First-principles data

A vanadium-for-aluminum substitution in wurtzite AlN (charge -1, spin 3/2, about C1 symmetry, nucleus: Al with 4 N at 1.84 to 1.91 Å, 3.14 Å from the atom with the most spin) was studied in PBEsol on HSE06 geometries (remark: the isotropic part lacks core polarization), where its isotropic ²⁷Al hyperfine coupling a equals 6.34 MHz and its axial ²⁷Al hyperfine coupling b (A∥ = a + 2b) equals 0.40 MHz. Within PBEsol on HSE06 geometries, a N_O-Si_Al pair in θ-Al2O3 (No. 12) (charge +1, spin 1/2, on the Al site with 4 O at a mean 1.77 Å and the O site with 3 Al at a mean 1.79 Å, about C1 symmetry, nucleus: Al with 5 O at 1.87 to 2.00 Å and 1 N at 1.97 Å, 1.97 Å from the atom with the most spin) (remark: the isotropic part lacks core polarization) is found to have an isotropic ²⁷Al hyperfine coupling a of -20.2 MHz and an axial ²⁷Al hyperfine coupling b (A∥ = a + 2b) of 0.66 MHz.